Task: estimate the r²SCAN+rVV10 result for MgV2Se4 (P2/c).
Answer: net magnetic moment 0.57 μB/atom

Q: What does r²SCAN+U give for Co3(AsO4)2 (Amm2)?
A: The net magnetic moment is 0.00 μB/atom.

Task: estimate the r²SCAN+U+rVV10 result for CoF6Sb (P2_1) (remark: the magnetic order is undecided).
Answer: net magnetic moment 0.00 μB/atom

Task: estimate the DFT (r2SCAN) result for FeIn4Si5 (C2/m).
Answer: net magnetic moment 0.00 μB/atom

Task: estimate the r²SCAN+U result for MnScThO5 (Pnma) (remark: the magnetic order is undecided).
Answer: net magnetic moment 0.00 μB/atom

Task: estimate the DFT (r2SCAN) result for BClK4N2 (P2_1/c).
Answer: net magnetic moment 0.00 μB/atom

Task: estimate the r²SCAN+rVV10 result for GeS4Ta (P2/m).
Answer: net magnetic moment 0.00 μB/atom

Task: estimate the DFT (r2SCAN) result for Cu3O4Ta (P-62m).
Answer: net magnetic moment 0.00 μB/atom

Q: What does r²SCAN+U give for LiMnRuO4 (P3121) (remark: the magnetic order is undecided)?
A: The net magnetic moment is 0.29 μB/atom.

Task: estimate the DFT (PBEsol) result for BeFe6Ga (I4_1/amd).
Answer: net magnetic moment 1.46 μB/atom

Task: estimate the DFT (r2SCAN) result for CoNi4Zr (P6_3mc).
Answer: net magnetic moment 0.51 μB/atom

Q: What does DFT (r2SCAN) give for NbPt3Si (I4/mmm)?
A: The net magnetic moment is 0.00 μB/atom.

Q: What does r²SCAN+rVV10 give for chromous chloride (P2_1/c)?
A: The net magnetic moment is 1.33 μB/atom.

Task: estimate the DFT (r2SCAN) result for Fe2Co3Sn (C2/m).
Answer: net magnetic moment 1.82 μB/atom

Task: estimate the DFT (r2SCAN) result for Ge3MgMn4 (P4/nmm).
Answer: net magnetic moment 0.00 μB/atom

Q: What does DFT (r2SCAN) give for zinc aluminum selenide (P-42m)?
A: The net magnetic moment is 0.00 μB/atom.

Task: estimate the DFT (r2SCAN) result for LiNd2OsO6 (P21/c) (remark: 4f moments left out).
Answer: net magnetic moment 0.00 μB/atom

Q: What does DFT (r2SCAN) give for FNbO (R-3)?
A: The net magnetic moment is 0.11 μB/atom.

Task: estimate the DFT (r2SCAN) result for Ni3PdSb3 (R-3m).
Answer: net magnetic moment 0.00 μB/atom

Q: What does r²SCAN+rVV10 give for CoFe3Zr2 (R-3m)?
A: The net magnetic moment is 1.16 μB/atom.

Q: What does DFT (r2SCAN) give for As2O5PtSr (Cmc2_1)?
A: The net magnetic moment is 0.00 μB/atom.

Q: What does DFT (r2SCAN) give for Mo2CrNi3Si3 (Pnma)?
A: The net magnetic moment is 0.00 μB/atom.

Q: What does hybrid DFT (HSE06) give for GaMoO3 (R-3)?
A: The net magnetic moment is 0.00 μB/atom.

Q: What does r²SCAN+U give for AuLaO4Ru (Pmc2_1)?
A: The net magnetic moment is 0.00 μB/atom.